Sc2Mn3Al in P63/mmc by DFT (r2SCAN) → largest atomic moment 3.51 μB, magnetisation 0.00 T, size of the spin polarisation at Fermi level 0.0 %, lead of parallel spins over the best other order -107.7 meV per magnetic atom
perovskite YTiO3 in Pnma by DFT (PBE) → formation energy -3.20 eV per atom